Calculated properties

At the r²SCAN+rVV10 level, rhombohedral HgHfSe$_{2}$ (space group R$\bar{3}$m) shows a shear modulus of 18 GPa and a Young's modulus of 43 GPa.